LAK gives inverse perovskite Ba3PbO (Pm-3m) (r2SCAN structure) (remark: without dispersion, so weakly bound layers or chains may lie too far apart; its Fermi surface is small, so slight doping could change this greatly; it has a gap, or nearly one, in some functional, so may be no metal) a product ρλ of resistivity and mean free path (constant mean free path) of 528 ×10⁻¹⁶ Ω m². PBE0-D3(BJ) predicts that the gas-phase reaction Rh(iPr-amd)3 + NH3 → Rh(NH2)(iPr-amd)2 + HiPr-amd (iPr-amd: N,N'-diisopropylacetamidinato) has a magnitude of the transition state's imaginary frequency of 797 cm-1, a N-H distance in the transition state (breaking bond) of 1.283 Å, a Rh-N distance in the transition state (breaking bond) of 3.276 Å, a N-H distance in the transition state (forming bond) of 1.235 Å and a Rh-N distance in the transition state (forming bond) of 2.035 Å. CCSD(T)//PBE0-D3(BJ) gives the gas-phase reaction Hf(CF3)(NMe2)3 → Hf(NMe2)3 + CF3 (remark: not checked against measurements) a bond dissociation enthalpy at 298 K of 360.7 kJ/mol. ωB97M-V/SMD//B3LYP-D4 gives the transition state in the aqueous cleavage of the Si-Si bond of Si(SiH3)2(OH)-SiH3 (a cluster model of silicon) by water (helped by H3PO4) (3 further explicit waters, etchant at 1 mol/L, direct path with no adduct; at this point: Si-O forms, Si-Si breaks and 3 H transfers) a Si-Si Wiberg bond order (bond to the leaving group) of 0.09, an intrinsic atomic orbital charge on the central Si of 1.01 e, an intrinsic atomic orbital charge on the leaving Si of -0.23 e and a Si-O Wiberg bond order (forming bond) of 0.67. r²SCAN+rVV10//rev-vdW-DF2 gives IrCl(CO)₃* + AlCl₂* → Ir(CO)₃* + AlCl₃* on IrAl(110) (Al/Ir termination) (remark: this method puts whole depositions too far uphill) a reaction energy (each species adsorbed separately) of -0.54 eV. r²SCAN with HSE06 band edges predicts that a chromium-for-zinc substitution (Cr_Zn) in GaInZnO₄ (R3m) (growth conditions chosen to minimise the dopant's formation energy, chemical potentials of -1.77 eV (Cr) and -0.21 eV (Zn) referenced to the elements) (remark: not checked against measurements) has a formation energy with Fermi level at valence band top (charge +2) of -4.02 eV, a formation energy with Fermi level at valence band top (charge +1) of -1.76 eV and a formation energy with Fermi level in mid gap of -0.99 eV. r²SCAN+rVV10 gives a Si atom (in Cl5Si2; bonded to 3 Cl and Si) of reacted Si2Cl6 (split into Cl5Si2 (on O) and Cl (on Si)) on dried a-SiO₂ with strained, exposed Si atoms and 1.4 free OH groups per nm² (at a coverage of 0.69/nm²) (remark: one small patch, and a learned potential made the glass; the surface is metastable, as it has a lower form; other products may be lower) a shortest bond length Si-Cl of 2.03 Å, a longest bond length Si-Cl of 2.04 Å, a bond length Si-Si of 2.36 Å and a height above the adsorbate-free surface's top heavy atom of 2.5 Å. PBE0-D3(BJ)/SMD//B3LYP-D4 gives the aqueous reaction H2O + GeH(OH)2(SiH3) → GeH(OH)3 + SiH4 (undissociated molecules at 1 mol/L in pure water, no explicit solvent) (remark: checked against only a few measurements) a Gibbs energy of reaction at 25 °C of -27.7 kJ/mol. r²SCAN+rVV10 predicts that bis(cyclopentadienyl)ruthenium adsorbed on a full inhibitor layer of bis(dimethylamino)dimethylsilane (bound by SiMe2(NMe2)2 → SiC4H12N* + C2H6N*; 1.1 per nm²), less one molecule per cell, on clean TiN(100) surface (lateral cell area: 1.78 nm²) has a shortest distance from the molecule's C to the surface's Ti of 2.91 Å, a height of the precursor's Ru above the undisturbed layer's top heavy atom of 1.8 Å and a net Bader charge of the adsorbed molecule of -0.04 e. PBEsol (partly with r²SCAN force constants) + T-matrix and Boltzmann transport predicts that an yttrium-for-indium substitution (Y_In) in zincblende InAs (electrically neutral) (remark: the same calculation in r2SCAN missed its lab check; the host's gap nearly or wholly closes in this functional) has a threshold defect concentration (lowering the lattice thermal conductivity at 300 K by 10%) of 6.4e+18 cm⁻³ and a threshold defect concentration (lowering the lattice thermal conductivity at 300 K by 50%) of 1.3e+20 cm⁻³. harmonic transition-state theory on optB88-vdW//rev-vdW-DF2 predicts that the reaction SiH4* → SiH3* + H* on Si-terminated C54-TiSi2(111) precovered with 8.8 Br per nm² (1.36 nm² cell) (remark: the same calculation in rev-vdW-DF2 missed its lab check on clean surfaces' barriers; the surface itself rearranges; the layer rearranges into a lower form than its reference; the layer has a lower arrangement that the search missed; the barrier may be too high, as the path starts above the reactants' lowest state; counts from the reactant's rearranged layer; the top may be too high, as its layer is in a higher form than the reactant's; the search may have missed a lower arrangement of the layer; may include a further rebuilding of the surface; the layer is metastable) has a log10 of the forward rate constant in s⁻¹ (200 °C) of -4.7, a log10 of the forward rate constant in s⁻¹ (300 °C) of -2.1 and a log10 of the forward rate constant in s⁻¹ (400 °C) of -0.2. B2GP-PLYP-D3(BJ)//ωB97X-D3(BJ) gives the gas-phase dissociative ionization e⁻ + RhMe(CO)2 → Rh(CO)2 + CH3⁺ + 2 e⁻ (remark: not checked against measurements) a thermochemical threshold energy at 0 K of 12.06 eV.